Simulation summary

When monoclinic Sr₂Sn₂As₂P (space group #12) is calculated with r2SCAN+rVV10, the Sn 5s electron count per atom (filled states) is 1.5, the band center ε_5s − E_F of occupied Sn states is -7.87 eV, the Sn 5p electron count per atom (filled states) is 2.4, the As 4s electron count per atom (filled states) is 1.7, the band center ε_4s − E_F of occupied As states is -10.96 eV and the As 4p electron count per atom (filled states) is 4.2.
When monoclinic Sr₅N₂Se₂ (space group #12) is calculated with r2SCAN+rVV10, the m_e* at 10° from c is 0.23 m_0, the electron mass parallel to the b-axis is 0.34 m_0 and the electron effective mass at 10° from the normal to the bc plane is 0.39 m_0.
When La2Pt3CuSb4 (space group P-4m2) is calculated with r2SCAN, the ⟨V_Bader⟩(La) is 23.2 Å3, the ⟨V_Bader⟩(Pt) is 24.7 Å3, the ⟨V_Bader⟩(Cu) is 15.9 Å3 and the ⟨V_Bader⟩(Sb) is 22.9 Å3.
We ran r2SCAN+rVV10 on monoclinic Rb₂CeI₄Br₂ (space group #12) and found that its closest Ce–Br contact distance is 2.74 Å, its closest Ce–I contact distance is 3.02 Å and its closest Rb–Br contact distance is 3.47 Å.
We ran r2SCAN on monoclinic ZnGa₅Al₆ (space group #12) and found that its color coordinate L* is 97, its colour parameter a* is 0.00, its CIE b* is 0.00 and its C* is 0.00.
We ran r2SCAN on tetragonal Ba₂Zn₄In₃Al (space group #115) and found that its absorption cross section per particle volume (C_abs/V) for a small sphere immersed in water, 400 to 700 nm is 16 μm²/μm³ and its absorption cross section per particle volume (C_abs/V) for a small sphere immersed in water, 700 to 1350 nm is 6.9 μm²/μm³.
When orthorhombic Fe₂CoPt₃ (space group #65) is calculated with r2SCAN, the absolute value of the spin moment μ_S at the Fe site (SOC included) is 3.31 μ_B, the absolute value of the spin moment μ_S at the Co site (SOC included) is 2.18 μ_B, the absolute value of the spin moment μ_S at the Pt site (SOC included) is 0.39 μ_B and the net spin moment μ_S from a spin-orbit calculation is 9.59 μB per formula unit.
When monoclinic PdPt₃B₂ (space group #6) is calculated with r2SCAN, the theoretical band gap including spin-orbit coupling is 0.00 eV.
We ran r2SCAN on C-type AlP₃O₉ (space group #9) and found that its closest P–O contact distance is 1.48 Å and its closest Al–O contact distance is 1.85 Å.
When trirutile NiSb₂O₆ is calculated with r2SCAN+U, the absolute value of the nuclear quadrupole coupling constant of antimony is 59.0 MHz and the highest-frequency Sb NQR line is 17.6 MHz.
We ran r2SCAN+rVV10 on trigonal RbHgUCl₆ (space group #163) and found that its ⟨V_Bader⟩(Rb) is 31.3 Å3, its ⟨V_Bader⟩(Hg) is 41.2 Å3, its ⟨V_Bader⟩(U) is 17.4 Å3 and its ⟨V_Bader⟩(Cl) is 33.8 Å3.
We ran r2SCAN on ScHfInAl (space group P4mm) and found that its shear modulus G is 51.2 GPa, its tensile modulus is 130 GPa, its transverse contraction ratio is 0.26, its theoretical density is 7.46 g cm⁻³, its bulk modulus under hydrostatic loading is 91.9 GPa and its universal anisotropy index A^U is 0.57.
When NaMn2AcF8 (space group I-4) is calculated with r2SCAN+U, the absolute value of the spin moment μ_S at the Mn site (SOC included) is 4.18 μ_B.
We ran r2SCAN on LaPt4Zn (space group P-6m2) and found that its reflectivity (450 nm) is 48 %, its reflectivity (550 nm) is 57 %, its reflectivity (633 nm) is 57 % and its reflectivity (650 nm) is 58 %.
We ran r2SCAN on rhombohedral MnCr₂GeS₆ (space group #146) and found that its E_f is -0.8 eV/atom.
We ran r2SCAN on monoclinic Mg₇Ga₂Al₂ (space group #12) and found that its closest Ga–Al contact distance is 2.75 Å, its closest Mg–Ga contact distance is 2.76 Å and its nearest-neighbour Mg–Mg distance is 2.83 Å.